Calculated properties

According to transition-state theory on r²SCAN+rVV10, one HF molecule in amorphous SiO2 (at one cell's bottleneck, in a ring of 9 Si and 9 O atoms, centred 2.19 Å from the nearest atom of the undisturbed glass, closest contact H to O 1.76 Å) (remark: not checked against measurements; a learned potential made the glass; uncertain by an order of magnitude or more; a real film may be far more permeable) has a log10 of the permeability in mol/(m s Pa) (that cell's, dilute gas, 200 °C) of -16.3, a log10 of the permeability in mol/(m s Pa) (that cell's, dilute gas, 400 °C) of -15.9 and a log10 of the permeability in mol/(m s Pa) (that cell's, dilute gas, 900 °C) of -15.4.
According to transition-state theory on r²SCAN+rVV10, one H2 molecule in a-SiCN:H with 39 at.% H (modeled as Si36N22C28H54) (at the bottleneck of one cell, ring of 13 Si, 10 C and 3 N atoms, centered 1.99 Å from the nearest atom of the unperturbed glass, shortest contact H–H 2.13 Å) (remark: not checked against measurements; the glass is a bond-switching model; uncertain by an order of magnitude or more; a real film may be far more permeable) has a log10 of the permeability in mol/(m s Pa) (that cell's, dilute gas, 25 °C) of -17.1, a log10 of the permeability in mol/(m s Pa) (that cell's, dilute gas, 200 °C) of -15.4 and a log10 of the permeability in mol/(m s Pa) (that cell's, dilute gas, 400 °C) of -14.4.
At the transition-state theory on PBE0-D3(BJ) on r²SCAN+rVV10 geometries level, one H2 molecule in a-SiOₓ (x = 1.5, Si44O66 model) (remark: not checked against measurements; the glass is a bond-switching model; uncertain by an order of magnitude or more; a real film may be far more permeable) shows a log10 of the permeability in mol/(m s Pa) (dilute gas, 25 °C, median over 5 cells) of -19.2, a log10 of the permeability in mol/(m s Pa) (dilute gas, 200 °C, median over 5 cells) of -16.8, a log10 of the permeability in mol/(m s Pa) (dilute gas, 400 °C, median over 5 cells) of -15.6 and a log10 of the permeability in mol/(m s Pa) (dilute gas, 900 °C, median over 5 cells) of -14.3.
At the transition-state theory on r²SCAN+rVV10 level, one CO2 molecule in porous low-k organosilicate glass (SiCOH) with two methyl groups per three Si atoms (simulated as Si27C18O45H54) (remark: not checked against measurements; the glass is a bond-switching model; may hold only below about 10^5 Pa; uncertain by an order of magnitude or more; a real film may be far more permeable; in some cells the gas only turns or shifts at the saddle, or the top is approximate, as no saddle converged, or a lower path may be missing, or one of the path's saddles is unconfirmed, so the barrier may be too low) shows a log10 of the permeability in mol/(m s Pa) (dilute gas, 25 °C, median over 5 cells) of -11.2.
According to transition-state theory on r²SCAN+rVV10, one Cl2 molecule in organosilicate glass (SiCOH) with 25% of its bridges as Si-CH2-Si (Si32C16O48H32 model) (remark: not checked against measurements; the glass is a bond-switching model; may hold only below about 10^4 Pa; for the intact gas, which may also react with the glass; may be too low, as a cell with no path isn't counted; uncertain by an order of magnitude or more; a real film may be far more permeable; in some cells one of the path's saddles is unconfirmed, so the barrier may be too low) has a log10 of the permeability in mol/(m s Pa) (dilute gas, 25 °C, median over 2 cells) of -56.0.
According to transition-state theory on r²SCAN+rVV10, one Xe atom in a-SiOC (9 at.% C, H-free, Si42C10O64 supercell) (remark: not checked against measurements; the glass is a bond-switching model; may hold only below about 10^3 Pa; uncertain by an order of magnitude or more; a real film may be far more permeable; in some cells the top is approximate, as no saddle converged) has a log10 of the permeability in mol/(m s Pa) (dilute gas, 25 °C, median over 5 cells) of -49.4.
At the transition-state theory on r²SCAN+rVV10 level, one HCl molecule in PSG with a 1:8 P:Si atomic ratio (modeled as Si32P4O74) (bottleneck of one cell, ring = 8 Si + 8 O, d(bottleneck center–nearest atom) = 2.17 Å in the unperturbed host, guest–host d_min = 2.29 Å for H···O) (remark: not checked against measurements; the glass is a bond-switching model; may hold only below about 10^5 Pa; for the intact gas, which may also react with the glass; uncertain by an order of magnitude or more; a real film may be far more permeable) shows a log10 of the permeability in mol/(m s Pa) (that cell's, dilute gas, 25 °C) of -34.6.
At the transition-state theory on r²SCAN on r²SCAN+rVV10 geometries level, one HF molecule in amorphous SiOCN containing 11 atomic percent hydrogen (modeled as Si40O40N18C10H14) (remark: not checked against measurements; the glass is a bond-switching model; may hold only below about 10^0 Pa; for the intact gas, which may also react with the glass; uncertain by an order of magnitude or more; a real film may be far more permeable; in some cells one of the path's saddles is unconfirmed, so the barrier may be too low, or the gas only turns or shifts at the saddle) shows a log10 of the permeability in mol/(m s Pa) (dilute gas, 25 °C, median over 5 cells) of -13.1.